Computed values

We ran r²SCAN on CuAuGa4 (space group P4/mmm) (remark: without LO-TO splitting) and found that its maximum zone-center phonon frequency (no LO-TO splitting) is 218 cm^-1.

We ran r²SCAN+rVV10 on monoclinic C₈H₇BrO (space group Cc) and found that its highest phonon frequency ω_max is 3203 cm^-1, its mean vibrational frequency is 1104 cm^-1, its Debye temperature from the mean lattice vibrational frequency is 2118 K, its largest phonon DOS gap is 1319 cm^-1, its ZPE is 205.3 meV atom⁻¹ and its cV(298 K) is 0.829 kJ/(kg K).

We ran HSE06+SOC on orthorhombic PbCa₃H₂ (space group Cmcm) and found that its thermoelectric power of the undoped crystal at 300 K with density-of-states scattering is -197 μV/K, its thermoelectric power of the undoped crystal at 600 K with density-of-states scattering is -171 μV/K and its thermoelectric power of the undoped crystal at 900 K with density-of-states scattering is -170 μV/K.

We ran r²SCAN on Cs2Na2IrO4 (space group C2/m) (remark: without LO-TO splitting) and found that its maximum zone-center phonon frequency (no LO-TO splitting) is 718 cm^-1.